First-principles data

bare copper(111), reaction [C4H9S]* + SiH(NMe2)3 → NMe2* + [C4H9S]SiH(NMe2)2 (SiH(NMe2)3 = tris(dimethylamino)silane) at a full inhibitor layer of butanethiol (bound by BuSH → C4H9S* + ½ H2; 6.1 per nm²), A = 1.48 nm², P = 10 Pa | transition-state theory on r2SCAN+rVV10 (remark: not checked against measurements; a surface atom is drawn up, over an unknown barrier; an inhibitor lifts off the surface, over an unknown barrier; from a constrained structure, not a true saddle; the final products' energy is unknown; with estimated vibrations) | log10 of the net rate per site in s⁻¹, ignoring competing reactions (150 °C) -63.6 | log10 of the net rate per site in s⁻¹, ignoring competing reactions (250 °C) -51.9 | log10 of the net rate per site in s⁻¹, ignoring competing reactions (350 °C) -43.9
aminated monoclinic HfO2(001), with 3.8 bridging NH2 and 3.8 bridging OH per nm², MoO2Cl2 adsorbed on a full inhibitor layer of aniline (bound by aniline + NH2* → C6H6N* + NH3; 3.8 per nm²), less one molecule per cell,, 1.06 nm² cell | r2SCAN+rVV10 (remark: the slab has a lower form) | shortest distance from the molecule's O to the surface's Hf 2.49 Å | shortest distance from the molecule's Cl to the surface's Hf 2.80 Å | shortest distance from the molecule's Mo to the surface's O 2.03 Å | height of the precursor's Mo above the undisturbed layer's top heavy atom -2.6 Å | net Bader charge of the adsorbed molecule -0.21 e
bare TiN(100), reaction MoCl5 → MoCl4* + Cl* at a full inhibitor layer of benzoic acid (bound by PhCOOH → C7H5O2* + ½ H2; 5.6 per nm²), 1.78 nm² cell | r2SCAN+rVV10 (remark: not checked against measurements; a surface atom is drawn up, over an unknown barrier; from a constrained structure, not a true saddle; the adsorbed precursor is ionized, so this holds only at about one per cell) | activation barrier (from the adsorbed state) 5.83 eV
bare ruthenium(0001), reaction Hf(NMe2)4 → Hf(NMe2)3* + NMe2* (Hf(NMe2)4 = tetrakis(dimethylamido)hafnium) at a full inhibitor layer of CF3C2H4SH (bound by CF3C2H4SH → C3H4SF3* + ½ H2; 5.7 per nm²), less one molecule per cell,, 1.57 nm² of surface per supercell | r2SCAN+rVV10 (remark: not checked against measurements; a surface atom is drawn up, over an unknown barrier; from a constrained structure, not a true saddle; the reference layer relaxed to a lower form) | transition-state energy (relative to the separated reactants) 5.54 eV | activation barrier (from the adsorbed state) 6.11 eV | shift of the transition-state energy by the inhibitor (inhibited less uninhibited surface, each at its best site) 8.73 eV
amorphous SiO2 with 4.1 OH/nm², reaction O-[C5H10F3Si]* + MoCl5 → O-MoCl4* + [C5H10F3Si]Cl at a full inhibitor layer of (dimethylamino)dimethyl(3,3,3-trifluoropropyl)silane (bound by SiMe2(C2H4CF3)(NMe2) + H* → SiC5H10F3* + C2H7N; 2.1 per nm²), 1.45 nm² of surface per supercell | optB88-vdW//r2SCAN+rVV10 (remark: not checked against measurements; one patch of a glass that a learned potential made; the slab has a lower form) | transition-state energy (relative to the separated reactants) 1.49 eV | activation barrier (from the adsorbed state) 2.30 eV | reaction energy (from the separated reactants to the adsorbed products) 0.12 eV | reaction energy (from the separated reactants to the separated products) 0.51 eV
bare tungsten(110), reaction Si2Cl6 → Si2Cl5* + Cl* at a full inhibitor layer of butanethiol (bound by BuSH → C4H9S* + ½ H2; 6.1 per nm²), less one molecule per cell,, 1.48 nm² of surface per supercell | r2SCAN+rVV10 (remark: not checked against measurements; from a constrained structure, not a true saddle; the inhibitors move aside, over an unknown barrier; the reference layer relaxed to a lower form) | transition-state energy (relative to the separated reactants) 1.59 eV | activation barrier (from the adsorbed state) 2.15 eV | shift of the transition-state energy by the inhibitor (inhibited less uninhibited surface, each at its best site) 2.30 eV